AuInSn in P63mc, Li substituting for Au, 1 in 8 | PBEsol | density of states within about 0.4 eV of the Fermi level: 0.398 states/eV per atom
Pd2Ag5 in P-1, neutral Ag vacancy (next to 8 Ag and 4 Pd), 28-atom cell | HSE06 | density of states within about 0.4 eV of the Fermi level: 0.216 states/eV per atom
Nb4RuV in P4/mmm, Pd-on-Ru substitution, 1/4 substitution | PBEsol | substitution energy: 0.57 eV
ordered MoSe0.5Te1.5, two-dimensional (2D) nanosheet | LDA (remark: doubtful) | work function: 4.57 eV
Y2RuCo in Fm-3m, (110) surface, 7.1 Å film | PBEsol | net moment: 0.25 μB/atom
K2TeSe3 in P21/c, As substituting for Se (site 3 of 3), 1 in 12 | PBEsol | substitution energy: 0.59 eV
CaCrF5 in C2/c | optPBE-vdW | largest spin moment on one atom: 2.783 μB
In3Al4P6As in Cm, neutral P vacancy (site 1 of 6), 42-atom cell | r²SCAN | mean outward shift of the defect site's first shell of neighbours: -0.185 Å | largest shift of a host atom: 0.457 Å
AuBa2Ge3In4 in C222 | rev-vdW-DF2 | density of states within about 0.4 eV of the Fermi level: 0.405 states/eV per atom
PbVAsO6 in P312 | r²SCAN | volume: 12.7 Å³/atom
HfGeO4 in I41/amd | MACE-MPA-0+D3(BJ) (machine-learned potential) | elastic constant C44: 77.39 GPa | Poisson's ratio (Hill average): 0.332 | longitudinal speed of sound in a polycrystal: 6.506 km/s | transverse speed of sound in a polycrystal: 3.265 km/s | elastic Debye temperature: 480.4 K
MoPd6Zn in P4/mmm, neutral Zn vacancy, 32-atom host supercell, chemical potentials taken from the elemental phases | r²SCAN | defect formation energy: 2.30 eV